Calculated properties

Task: estimate the HSE06 on r²SCAN geometries result for an O atom (bonded to 3 In and 1 Zn; 2.56 Å from the defect) (the higher in coupling of 2 such) at interstitial H (charge -1; as H on metal; nearest metals In at 1.9 Å, In at 1.9 Å, In at 2.5 Å, In at 2.8 Å and Zn at 3.3 Å) in amorphous In-Ga-Zn oxide (In:Ga:Zn = 5:1:3) (remark: such values missed their lab check; a learned potential made the glass; usually not the lowest form at this charge).
Answer: ¹⁷O quadrupole coupling constant (C_Q) 4.62 MHz

Q: What does rev-vdW-DF2//r²SCAN+rVV10 give for the etch step (*Ge)2(*GeH)GeH + HF(g) → (*Ge)(*GeH)GeHF + *GeH (HF breaking the Ge-Ge back bond) on hydrogen-passivated Ge(100)-2×1 surface with one hydrogen atom on each dimer atom (1.28 nm² cell) (remark: r2SCAN+rVV10 missed its lab check on barriers)?
A: The ΔE‡ relative to the adsorbed reactants is 1.58 eV, the transition-state energy relative to the separated reactants is 1.37 eV and the Ea (reverse) is 0.97 eV.

Q: What does r2SCAN meta-GGA give for an O atom (bonded to 1 In and 3 Zn; 3.43 Å from the defect) at interstitial H (charge -1; as a hydroxyl; nearest metals Zn at 2.0 Å, Zn at 2.2 Å, Zn at 2.6 Å, In at 2.6 Å and Zn at 2.7 Å) in amorphous In-Zn oxide (In:Zn = 1:3) (remark: not checked against measurements; a learned potential made the glass; it may ionize in a larger cell; metals trap two of the electrons, and in HSE06 such forms are almost never as stable as charge +1; without the cell's charged background, about 0.2 eV higher per unit of positive charge; with the core hole its sign may differ)?
A: The initial-state chemical shift of the O 1s binding energy from its mean in the defect-free film is 0.20 eV and the initial-state oxygen 1s core-electron binding energy minus that of the same atom without the defect is -0.26 eV.

Q: What does r²SCAN on r²SCAN+rVV10 geometries give for a surface Zn atom (bonded to 3 O, and to N of the adsorbate; 1.5 Å below the adsorbate-free surface's top heavy atom) beside intact adsorbed trisilylamine on bare non-crystalline InGaZnO4 (coverage 0.86 per nm²) (remark: one small patch, and a learned potential made the glass; at best metastable, as a reacted form is lower)?
A: The Bader charge on Zn in the ground state is 1.26 e and the Bader atomic charge q(Zn) in the core-hole final state, hole charge counted is 1.84 e.

Q: What does HSE06 hybrid DFT give for lanthanum at the zirconium position in monoclinic zirconium(IV) oxide (P21/c, no. 14) (charge +2, spin 3/2, about C1 symmetry, nucleus: O with 1 O at 2.10 Å and 4 Zr at 2.22 to 2.45 Å, 7.07 Å from the atom with the most spin) (remark: a lower, rearranged state exists)?
A: The ¹⁷O isotropic hyperfine coupling constant is -24.3 MHz, the axial component of the ¹⁷O hyperfine tensor, (A∥ − A_iso)/2 is -24.6 MHz, the ¹⁷O nuclear quadrupole coupling e²Qq/h is -7.34 MHz, the ηQ is 0.04, the spin-up minus spin-down electron count in the atom's Voronoi cell is 0.458 electrons and the local s-channel spin population (PAW-sphere projection) is 0.012 electrons.

Q: What does ωB97X-D3(BJ) give for the gas-phase oxidative addition Ru(chd)(CO)2 + HI → RuH(chd)I(CO)2 (chd: 1,3-cyclohexadiene) (remark: a species has a lower, rearranged form; the path may end in a higher isomer of the product)?
A: The Hirshfeld charge on Ru in the product is 0.29 e.

Q: What does CCSD(T)//ωB97X-D3(BJ) give for the gas-phase ion-pair formation e⁻ + Ir(CO)(NO) → Ir(NO)⁻ + CO⁺ + e⁻ (remark: not checked against measurements; some of this molecule's thresholds have a large triples correction)?
A: The thermodynamic energy threshold E_thr at 0 K is 14.84 eV.

Q: What does rev-vdW-DF2//r²SCAN+rVV10 give for Co(CO)3(NO) adsorbed on bare anatase TiO2(101) (coverage 0.86 per nm², intact) (remark: not checked against measurements)?
A: The E_ads (negative for stable adsorption) is -0.53 eV.

Task: estimate the r²SCAN-D4//ωB97X-D3(BJ) result for the gas-phase ion-pair formation e⁻ + In(NCO)3 → In(NCO)2⁺ + NCO⁻ + e⁻ (remark: not checked against measurements).
Answer: thermodynamic energy threshold E_thr at 0 K 8.18 eV

Q: What does r²SCAN ΔSCF give for a Zn atom (with a share of the trapped electrons; neighbours O at 1.98 and 2.07 Å; nearest metal Zn at 2.41 Å; 2.55 Å from the defect) at an O vacancy holding one H (charge -1; as H on metal; the missing O was bonded to 2 In and 2 Zn; nearest metals In at 2.2 Å, In at 2.2 Å, Zn at 2.5 Å, Zn at 2.9 Å and Zn at 3.0 Å) in amorphous phase of In-Ga-Zn-O with 2:1:2 cation stoichiometry (remark: not checked against measurements; a learned potential made the glass; it may ionize in a larger cell; metals trap two of the electrons, and in HSE06 such forms are almost never as stable as charge +1; includes a lasting rearrangement of the glass; without the cell's charged background, about 0.2 eV higher per unit of positive charge)?
A: The Zn 2p core-level binding energy shift relative to the Zn average in the defect-free film is 0.23 eV.

Task: estimate the PBE0-D3(BJ)/SMD//B3LYP-D4 with no outer waters and a literature proton hydration energy result for the acid dissociation [YF4(H2O)3]⁻ ⇌ [YF4(OH)(H2O)2]²⁻ + H⁺ in aqueous solution (remark: the same calculation in ωB97M-V/SMD missed its lab check; the method's mean absolute error on like measurements is 4.1 log units).
Answer: pK_a at 25 °C 17.2

Q: What does r²SCAN+rVV10//rev-vdW-DF2 give for the CH3C adlayer on the Si/Ti-terminated C54-TiSi2(131) surface (a < b < c) (1.11 nm² cell) (remark: not checked against measurements)?
A: The ΔEf per adsorbate at 8.1 nm^-2 vs. CH4(g) and H2(g), mean is 1.81 eV, the ΔEf per adsorbate at 9.0 nm^-2 vs. CH4(g) and H2(g), mean is 2.01 eV and the ΔEf per adsorbate at 10.0 nm^-2 vs. CH4(g) and H2(g), mean is 2.17 eV.

Task: estimate the r2SCAN meta-GGA result for an excess Ga atom in non-crystalline SiO2 (charge +1, mean over cells) (remark: a learned potential made the glass).
Answer: Bader atomic charge of Ga at the TS of the hop 0.87 e, M_tot (migration transition state) 0 μ_B, nearest-neighbor distance of Ga at the transition state of migration 2.32 Å and strain energy of the glass at the transition state of migration 0.48 eV

Task: estimate the HSE06-D3(BJ)//r²SCAN+rVV10 result for tricarbonyl(trimethylenemethane)ruthenium adsorbed on a full inhibitor layer of trimethoxy(phenyl)silane (bound by SiPh(OMe)3 + H* → SiC8H11O2* + CH4O; 2.1 per nm²), less one molecule per cell, on amorphous SiO2 with 4.1 OH per nm² (1.45 nm² cell) (remark: not checked against measurements; one patch of a glass that a learned potential made; the reference layer relaxed to a lower form; the slab has a lower form).
Answer: energy of molecular adsorption, with negative values meaning bound -0.83 eV

Q: What does DFT (PBEsol) give for YRh2Ge2 (I4/mmm) (r2SCAN structure)?
A: The average carrier speed at the Fermi level is 5.27 ×10⁵ m/s.

Q: What does a collision-limit estimate on CCSD(T)//PBE0-D3(BJ) give for the gas-phase reaction AlMe(OH)2 → AlMe(OH) + OH (remark: not checked against measurements)?
A: The upper limit of log10 k∞ (k∞ in s⁻¹) at 200 °C is -41.9, the upper limit of log10 k∞ (k∞ in s⁻¹) at 300 °C is -31.4 and the upper limit of log10 k∞ (k∞ in s⁻¹) at 400 °C is -24.1.

Task: estimate the transition-state theory on optB88-vdW//r²SCAN+rVV10 result for the reaction [C2H5O]* + Mo(PhEt)2 → [C2H5O]Mo(PhEt)* + PhEt (Mo(PhEt)2 = bis(ethylbenzene)molybdenum) at a full inhibitor layer of ethanol (bound by EtOH → C2H5O* + ½ H2; 6.7 per nm²) on bare W(110) (1.48 nm² cell, gas at 10 Pa) (remark: not checked against measurements; from a constrained structure, not a true saddle; its electronic state is in doubt; with estimated vibrations).
Answer: log k (base 10, k in s⁻¹) for the surface reaction from the adsorbed state at 250 °C -42.4

Task: estimate the r2SCAN meta-GGA result for Mg on Zn's site next to interstitial Li in wurtzite ZnO (P63mc) (charge +1, atom: Li with 3 O at 1.92 to 1.93 Å and 6 Zn at 2.39 to 2.48 Å, part of the defect).
Answer: ground-state Bader charge of Li 0.84 e

Task: estimate the TASK on r²SCAN geometries result for the 4H polytype of SiC (P6₃mc) with aluminum substituted for 2.08% of its carbon atoms (1.0×10²¹ dopants per cm³) (periodic array of neutral dopants, site beside 4 Si (hexagonal), at the undoped r2SCAN lattice, site symmetry 3m, no spin-orbit coupling) (remark: not checked against measurements; another form is close in energy, and other methods may prefer it; the valence band edge is ill-defined).
Answer: energy shift on doping of the lowest component of the split valence band maximum in the majority-spin channel -0.208 eV, spectral weight of the lowest level of the split valence band edge (majority spin) 72 %, doping-induced energy shift of the second-lowest VBM sublevel, majority spin 1.012 eV and spectral weight of the second-lowest VBM-derived level (majority spin) 22 %

Q: What does PBE0-D3(BJ) on r²SCAN+rVV10 geometries give for the reaction Si-CH3 + HF → Si-F + CH4 of one molecule with one Si-CH3 bond in OSG network (SiCOH) of composition Si27C18O45H54 with 1.5 silicon atoms per CH3 group (at one 1.83 Å bond picked as typical, with the attacked Si bonded to 3 O and 1 C, and the leaving C to 3 H and 1 Si at angles of 110°, 110° and 113° to the bond) (remark: the same calculation in r2SCAN+rVV10 missed its lab check on reaction energies; the glass is a bond-switching model)?
A: The ΔEr (free gas + empty glass → reacted glass + free gaseous byproduct, < 0 if favorable) is -1.40 eV.

Task: estimate the ωB97M-V//r²SCAN+rVV10 result for the reaction Ru(tmm)(CO)3 → Ru(tmm)(CO)2* + CO (Ru(tmm)(CO)3 = tricarbonyl(trimethylenemethane)ruthenium) at a full inhibitor layer of (dimethylamino)trimethylsilane (bound by SiMe3(NMe2) + H* → SiC3H9* + C2H7N; 2.5 per nm²), less one molecule per cell, on amorphous Si2N2O substrate exposing 1.7 NH2, 3.4 OH and 3.4 NH sites per square nanometer (1.18 nm² cell) (remark: not checked against measurements; its edge-sharing tetrahedra may be unusually reactive; one patch of a glass that a learned potential made; the slab has a lower form).
Answer: transition-state energy relative to the separated reactants 0.99 eV, transition-state energy relative to the adsorbed state 1.68 eV, change in transition-state energy due to the inhibitor (inhibited − uninhibited, most favorable site on each) 0.10 eV, E(adsorbed products) − E(separated reactants) 0.34 eV and ΔE, separated reactants → separated products 0.64 eV

Task: estimate the non-spin-polarized r²SCAN+rVV10//rev-vdW-DF2 in VASP result for the surface reaction CCN(a) → C2(a) + N(a) over Mo3Si(110) (remark: the same calculation in rev-vdW-DF2 missed its lab check; these minima needn't be the lowest).
Answer: ETS − E_min, with min the local minimum just before the transition state 0.862 eV and reverse activation barrier from the local minimum immediately after the transition state 1.306 eV

Q: What does rev-vdW-DF2 give for a single Ir atom adsorbed on clean RuAl(110) (remark: the same calculation in r2SCAN+rVV10 missed its lab check on barriers)?
A: The minimum activation energy for surface diffusion by hopping is 0.671 eV.

Task: estimate the one-shot HSE06 on r²SCAN+rVV10 orbitals and geometries result for a t-Hf0.5Zr0.5O2 (110) slab in vacuum (P42/nmc, 6 cation layers) (indexed on a 3.6 × 3.6 × 5.2 Å cell, Hf and Zr in alternate planes, with 1 HCl taken up on each face per 26 Å² cell) (remark: not checked against measurements; it may have no barrier to the lower form; sensitive to the arrangement of H; only metastable; the k-mesh can miss a band edge).
Answer: electron affinity (EA) based on the bulk conduction band edge, averaged over the top and bottom surfaces 2.45 eV